compound & space group & theory & K$_0$ [GPa] \\
\hline
InGa$_5$P$_5$Sb & No. 156 & PET-OMat-S (machine-learned potential) & 64 \\